PBEsol run on Si: the Si(001) surface with 2 Cl and 1 O added, structure ee4f2c finished: E − E_initial = 0.12 eV
DFT-HSE06 run on CsGeI3 (No. 160) finished: calculated Eg = 1.09 eV; vs lab value: band gap = 1.6 eV
r2SCAN+rVV10 run on NiAs-type ScTe, (10-11) surface plane finished: surface formation energy = 0.97 J m-2
DFT-r2SCAN run on Mg10Pd9Au2 (No. 139) finished: density ρ = 7.91 g/cm3, cohesive energy of the solid = 3.58 eV atom⁻¹, density of states at the Fermi level = 0.295 per eV per atom
r2SCAN+rVV10 run on LuScO2Cl2 (No. 10) finished: stabilisation energy of the self-trapped hole relative to the delocalised hole = 0.37 eV, depth of the in-gap state of the self-trapped hole = 1.58 eV
r2SCAN+rVV10 run on BaLaAu (No. 194) finished: density ρ = 8.18 g/cm3, cohesive energy of the solid = 3.83 eV atom⁻¹, density of states at the Fermi level = 1.067 per eV per atom
r2SCAN run on GaAs, doped with 10^16.8 cm⁻³ Zn, grown at 760 °C with anion share 0.5 (remark: an upper limit) finished: log10 of the compensating charge density in e/cm³ = 12
RPBE run on CeNiGa (No. 62), (101) surface plane (remark: on (101), nearest to Ni) finished: DFT-RPBE N2 dissociation barrier relative to the adsorbed molecule = 0.64 eV, RPBE energy of the N2 dissociation transition state relative to the gas-phase molecule and clean surface = -0.02 eV, RPBE energy of N2 fragments coadsorbed on neighboring sites = -1.77 eV